Q: What does HISS give for interstitial O near the a-SiO2/a-InGaZnO4 interface (amorphous InGaZnO4 side of interface no. 2, distance 6.2 Å, bonding environment (1 In, 1 O, 1 Zn) for q = +2 and (2 Ga, 1 In, 1 Zn) for q = -2) (remark: one site in one model; a metastable level in HSE06; not converged with the cell's size; an unsure charge correction; the same calculation in HSE06 missed its lab check)?
A: The (+2/+1) charge transition level above the VBM of amorphous InGaZnO4 is 2.02 eV.

Task: estimate the DFT-HSE06 result for oxygen-vacancy–sulfur complex near the interface of an amorphous Al2O3 film on amorphous InGaZnO4 (within non-crystalline InGaZnO4, 6.4 Å from interface no. 1) (remark: one site in one model; one charge is only metastable; the glass itself may hold the carrier; its depth differs with its charge; this method missed its lab check).
Answer: (+2/+1) charge transition level above the VBM of amorphous InGaZnO4 3.14 eV